First-principles data

| compound | system | method | remark | result |
|---|---|---|---|---|
| a-InGaZnO4 | O atom (bonded to 1 In, 1 Ga and 2 Zn; 2.91 Å from the defect) at an O vacancy (charge 0; the missing O was bonded to 2 In, 1 Ga and 1 Zn; nearest metals In at 2.0 Å, In at 2.1 Å, Ga at 2.4 Å, Zn at 2.4 Å and In at 3.2 Å) | LAK on r²SCAN geometries | such values missed their lab check; a learned potential made the glass; the sign means little, as η is near 1 | ¹⁷O QCC (C_Q) 1.41 MHz |
| amorphous indium gallium zinc oxide with an atomic ratio of In:Ga:Zn = 1:3:2 | O atom (neighbours Ga at 1.85 Å (which has 4 O), Ga at 1.88 Å (4 O), In at 2.12 Å (5 O); 2.57 Å from the defect) at an O vacancy (charge 0; the missing O was bonded to 1 In, 1 Ga and 1 Zn; nearest metals Zn at 1.5 Å, Ga at 1.6 Å, In at 2.5 Å, Ga at 3.1 Å and Ga at 3.1 Å) | LAK on r²SCAN geometries | such values missed their lab check; a learned potential made the glass | ¹⁷O QCC (C_Q) 5.44 MHz; quadrupolar asymmetry 0.57 |
| amorphous In-Ga-Zn oxide (In:Ga:Zn = 2:2:1) | O atom (bonded to 2 Ga and 1 Zn; 2.58 Å from the defect) at interstitial H (charge -1; as a hydroxyl; nearest metals Zn at 2.5 Å, Ga at 2.5 Å, In at 2.7 Å, Ga at 2.8 Å and Ga at 2.8 Å) | LAK on r²SCAN geometries | such values missed their lab check; a learned potential made the glass; metals trap two of the electrons, and in HSE06 such forms are almost never as stable as charge +1 | ¹⁷O QCC (C_Q) 5.20 MHz |
| amorphous indium gallium zinc oxide with an atomic ratio of In:Ga:Zn = 2:1:1 | O atom (bonded to 2 Ga and 1 Zn; to 1 In, 2 Ga and 1 Zn without the defect; 2.75 Å from the defect) at an O vacancy holding one H (charge +1; as H on metal; the missing O was bonded to 2 Ga and 1 Zn; nearest metals Ga at 1.9 Å, Zn at 1.9 Å, Ga at 2.4 Å, Ga at 2.4 Å and Ga at 3.4 Å) | r²SCAN | such values missed their lab check; a learned potential made the glass | ¹⁷O QCC (C_Q) -3.36 MHz; quadrupolar asymmetry 0.69 |